DFT-PBEsol gives tetragonal LaTaN2Te (No. 99) an elastic stiffness constant C44 of 16.97 GPa, a polycrystalline Poisson's ratio ν (Hill average) of 0.343, a polycrystalline longitudinal elastic wave velocity vl of 4.532 km s⁻¹, a polycrystalline shear wave velocity of 2.215 km s⁻¹ and a Debye temperature from elastic constants of 271.5 K.

PET-OMat-S (machine-learned potential) predicts that rhombohedral BeMn3Se4 (No. 160) (remark: not the ground state) has an elastic stiffness constant C44 of 12.96 GPa, a polycrystalline Poisson's ratio ν (Hill average) of 0.349, a polycrystalline longitudinal elastic wave velocity vl of 4.032 km s⁻¹, a polycrystalline shear wave velocity of 1.943 km s⁻¹ and a Debye temperature from elastic constants of 226.3 K.